With DFT (PBEsol), we obtain for MgYPt$_{2}$Si$_{2}$ (11$\bar{2}$0) (No. 164) (4.2 Å film) a surface energy γ of 1.5 J m⁻².

With hybrid DFT (HSE06), we obtain for PbSnSe$_{2}$ (11$\bar{2}$0) (No. 166) (4.3 Å film) (remark: doubtful: it includes the strain energy of another functional's geometry) a surface energy γ of 0.1 J m⁻².